Calculated properties

## bilayer of α-In2Se3-type In2S3 (fourfold side up) on α-In2Se3-type In2S3 (fourfold side down) in AbBcA AcBbA stacking, under a vertical pressure of 2 GPa, sites lettered from the bottom, anions in capitals
DFT (LDA) results
remark: not checked against measurements; a layer's own planes slip at some shifts, so it may keep its form only by symmetry
energy (enthalpy) relative to AbBcA BaCcB stacking: 216.15 meV per unit cell
distance from the top atomic plane of the lower layer to the bottom atomic plane of the upper layer: 3.316 Å